DFT results

Calculations on intermetallic WAl [Cmmm] with WC yield a density of states within about 0.2 eV of the Fermi level of 0.452 states/eV per atom and a mean Fermi velocity of 6.940 10⁵ m/s.

With PBEsol, we obtain for SnGe3 (tin germanide) [R3m] (+2% biaxial strain parallel to (11-20), zero out-of-plane strain) a density of states within about 0.2 eV of the Fermi level of 0.080 states/eV per atom, an energy relative to the unstrained cell of 8.409 meV/atom and a mean in-plane stress, positive in tension of 2.609 GPa.